First-principles data

At the PBEsol + non-self-consistent spin-orbit coupling level, a freestanding 0.68 nm (111) film of platinum (space group Fm-3m) (3-atomic-layer slab, ordered N adsorption on the top side at a coverage of 7.5 × 10¹⁴ atoms/cm², conduction along [10-1] at 300 K) (remark: not checked against measurements) shows a ballistic conductance per unit width of 7.60 G₀/nm, an area-specific ballistic conductance G_bal/A of 0.868 ×10¹⁵ S/m², a ratio of ballistic conductance per cross-sectional area to that of the bulk of 0.492, a CRTA conductivity divided by the bulk value at identical τ of 0.309 and a ballistic conductance relative to the clean film along the same crystal direction of 0.542.

According to PBEsol on rescaled r2SCAN geometries, a free-standing 3.07 nm thick (100) film of CoSi (space group P213) (56 atomic layers, both faces Co/Si-terminated and cut 1.32 Å above the next Co/Si layer, 300 K, current along the more conductive in-plane <100> axis) (remark: not checked against measurements; functionals differ widely on its moments) has a width-normalized ballistic conductance at ΔE_F = -0.2 eV of 10.2 G₀/nm, a width-normalized ballistic conductance at ΔE_F = -0.1 eV of 7.74 G₀/nm, a width-normalized ballistic conductance at ΔE_F = +0.1 eV of 6.40 G₀/nm and a width-normalized ballistic conductance at ΔE_F = +0.2 eV of 8.54 G₀/nm.

At the RPBE on rescaled r2SCAN geometries level, a free-standing 3.03 nm thick (0001) film of TaN (space group P-6m2) (21 atomic layers, both faces Ta-terminated, 300 K, current along [11-20]) (remark: not checked against measurements; functionals differ widely on its moments) shows a ballistic conductance per unit width of 9.52 G₀/nm, an area-specific ballistic conductance G_bal/A of 0.241 ×10¹⁵ S/m², a ratio of ballistic conductance per cross-sectional area to that of the bulk of 5.84 and a CRTA conductivity divided by the bulk value at identical τ of 5.14.

At the r2SCAN on rescaled PBEsol geometries level, a freestanding 0.79 nm (0001) film of cobalt metal (space group P6_3/mmc) (4-atomic-layer slab, ordered N adsorption on the top side at a coverage of 9.6 × 10¹⁴ atoms/cm², conduction along [1-100] at 300 K) (remark: not checked against measurements; a lower magnetic state may have been missed) shows a width-normalized ballistic conductance at ΔE_F = -0.2 eV of 9.30 G₀/nm, a width-normalized ballistic conductance at ΔE_F = -0.1 eV of 9.24 G₀/nm, a width-normalized ballistic conductance at ΔE_F = +0.1 eV of 9.03 G₀/nm and a width-normalized ballistic conductance at ΔE_F = +0.2 eV of 9.69 G₀/nm.

At the PBEsol on rescaled r2SCAN geometries level, a freestanding 2.48 nm (010) film of zirconium disilicide (space group Cmcm) (16 atomic layers thick, terminated on each side by Si 2.14 Å above the next Zr plane before relaxation, current in the [100] direction at 300 K) (remark: not checked against measurements) shows a ballistic conductance per unit width of 12.5 G₀/nm, an area-specific ballistic conductance G_bal/A of 0.395 ×10¹⁵ S/m², a ratio of ballistic conductance per cross-sectional area to that of the bulk of 1.16 and a CRTA conductivity divided by the bulk value at identical τ of 0.930.

According to r²SCAN, a freestanding 0.7 nm (100) film of Ru2Si (space group Pnma) (16 atomic layers thick, terminated on each side by Ru 0.18 Å above the next Si plane before relaxation, current in the [001] direction at 300 K) (remark: not checked against measurements; magnetic here, unlike the bulk, perhaps spuriously; functionals differ widely on its moments) has a ballistic conductance per unit width of 2.89 G₀/nm, an area-specific ballistic conductance G_bal/A of 0.318 ×10¹⁵ S/m², a ratio of ballistic conductance per cross-sectional area to that of the bulk of 0.588, a CRTA conductivity divided by the bulk value at identical τ of 0.306 and a majority-spin ballistic conductance fraction G_maj/(G_maj + G_min) of 65 %.

At the r²SCAN level, a freestanding 1.25 nm (110) film of osmium monosilicide (space group Pm-3m) (number of atomic layers: 6, T: 300 K, transport axis: [001]) (remark: not checked against measurements) shows a width-normalized ballistic conductance at ΔE_F = -0.2 eV of 10.9 G₀/nm, a width-normalized ballistic conductance at ΔE_F = -0.1 eV of 10.9 G₀/nm, a width-normalized ballistic conductance at ΔE_F = +0.1 eV of 10.4 G₀/nm and a width-normalized ballistic conductance at ΔE_F = +0.2 eV of 9.68 G₀/nm.

According to PBEsol on rescaled r2SCAN geometries, a freestanding 2.97 nm (111) film of tantalum monocarbide (space group Fm-3m) (23 atomic layers, Ta-terminated on both sides, T = 300 K, transport along [1-21]) (remark: not checked against measurements) has a width-normalized ballistic conductance at ΔE_F = -0.2 eV of 23.0 G₀/nm, a width-normalized ballistic conductance at ΔE_F = -0.1 eV of 22.8 G₀/nm, a width-normalized ballistic conductance at ΔE_F = +0.1 eV of 20.4 G₀/nm and a width-normalized ballistic conductance at ΔE_F = +0.2 eV of 23.6 G₀/nm.

At the r²SCAN level, a freestanding 0.72 nm (10-10) film of rhenium (space group P6_3/mmc) (6 atomic layers thick, both Re surface layers 0.80 Å above the subsurface layer as cut, current in the [0001] direction at 300 K) (remark: not checked against measurements) shows a ballistic conductance per unit width of 9.71 G₀/nm, an area-specific ballistic conductance G_bal/A of 1.05 ×10¹⁵ S/m², a ratio of ballistic conductance per cross-sectional area to that of the bulk of 0.694 and a CRTA conductivity divided by the bulk value at identical τ of 0.382.

According to r²SCAN, a freestanding 0.42 nm (110) film of platinum dialuminide (space group Fm-3m) (number of atomic layers: 2, T: 300 K, transport axis: [001]) (remark: not checked against measurements) has a width-normalized ballistic conductance at ΔE_F = -0.2 eV of 4.80 G₀/nm, a width-normalized ballistic conductance at ΔE_F = -0.1 eV of 4.94 G₀/nm, a width-normalized ballistic conductance at ΔE_F = +0.1 eV of 6.14 G₀/nm and a width-normalized ballistic conductance at ΔE_F = +0.2 eV of 4.99 G₀/nm.

At the PBEsol on rescaled r2SCAN geometries level, a freestanding 0.21 nm (01-12) film of Pt2Al3 (space group P-3m1) (number of atomic layers: 3, T: 300 K, transport axis: [01-1-1]) (remark: not checked against measurements) shows a ballistic conductance per unit width of 0.774 G₀/nm, an area-specific ballistic conductance G_bal/A of 0.284 ×10¹⁵ S/m², a ratio of ballistic conductance per cross-sectional area to that of the bulk of 0.637 and a CRTA conductivity divided by the bulk value at identical τ of 0.324.